Computed values

[r2SCAN+rVV10] orthorhombic TbFe(CN)6·4H2O (space group Cmcm, No. 63): highest lattice vibrational frequency = 3756 cm-1, maximum longitudinal phonon frequency at the Gamma point = 3756 cm-1, average phonon frequency = 879 cm-1, Debye temperature from the mean lattice vibrational frequency = 1685 K, largest gap in the phonon spectrum = 1207 cm-1, zero-point energy correction = 163.4 meV/atom
[r²SCAN] rhombohedral Bi3 Mg2 O14 Sb3 (space group R-3m, No. 166): formation energy relative to the convex hull = 7 meV/atom, cohesive energy (E_coh) = 4.40 eV per atom, calculated density = 7.49 g/cm^3, heat of formation with spin-orbit effects included = -1.701 eV per atom
[HSE06 + spin-orbit coupling] orthorhombic Ba3 C1 F7 O3 Sc1 (space group Cmcm, No. 63), electron transport (remark: The electrons are so heavy that they may hop rather than move in bands, which the calculation assumes): S (300 K, doping 1e+18 cm⁻³) = -743 uV/K, S (300 K, doping 1e+19 cm⁻³) = -545 uV/K, S (300 K, doping 1e+20 cm⁻³) = -347 uV/K, S (300 K, doping 1e+21 cm⁻³) = -152 uV/K
[r²SCAN] W5Si3-type Cr5Si3 (remark: In frozen waves, with the same functional and other k-points, the mode nearest to the one at 97 cm⁻¹ lies at 126, so that frequency is doubtful): percent change in lattice parameter a per 1% change in volume = 0.32, percent change in lattice parameter c per 1% change in volume = 0.36
[r2SCAN+rVV10] rhombohedral platinum diselenide (PtSe2) (space group R-3m, No. 166), temperature: 300 K: κph = 41 W m-1 K-1, isotope-pure lattice thermal conductivity (LTC) = 43 W m-1 K-1, lattice thermal conductivity κL for 100 nm grains = 18 W m-1 K-1, phonon thermal diffusivity Dph = 23 mm²/s, CV = 1.78 MJ/(m³ K), Cv-weighted anharmonic phonon linewidth as % of frequency = 0.27; vs experiment: PtSe2 (P-3m1): thermal conductivity = 39.3 W/(m K) (in the basal plane, 119 nm thick flake, from Eg mode, optothermal Raman)
[r2SCAN + spin-orbit coupling] LaZnSn (space group P63/mmc), electrons (remark: The undoped crystal's own electrons and holes change the coefficient by 10 μV/K or more up to 10²¹ per cm³ at 300 K, up to 10²¹ at 600 K and up to 10²¹ at 900 K, and the second set's often at heavier doping and lower temperature too. Those values hang on the overlap, and on giving electrons and holes the same relaxation time. r2SCAN can close a real gap. HSE06 gives these bands no gap): S (900 K, doping 1e+18 cm⁻³) = -43 uV/K, S (900 K, doping 1e+19 cm⁻³) = -43 uV/K, S (900 K, doping 1e+20 cm⁻³) = -45 uV/K, S (900 K, doping 1e+21 cm⁻³) = -43 uV/K
[r2SCAN + spin-orbit coupling] D022 niobium trialuminide (remark: The undoped crystal's own electrons and holes change the coefficient by 10 μV/K or more up to 10²¹ per cm³ at 300 K, up to 10²¹ at 600 K and up to 10²¹ at 900 K, and the second set's often at heavier doping and lower temperature too. Those values hang on the overlap, and on giving electrons and holes the same relaxation time. HSE06 gives these bands no gap): S_undoped(300 K) = 1 uV/K, S_undoped(600 K) = 14 uV/K, S_undoped(900 K) = 19 uV/K
[r²SCAN] hexagonal Mg17 Sr2 (space group P6_3/mmc, No. 194), temperature: 300 K: median phonon MFP for thermal transport = 27 nm, median velocity of the phonons responsible for heat conduction = 3.1 km/s, τ_median of heat-conducting phonons = 7.8 ps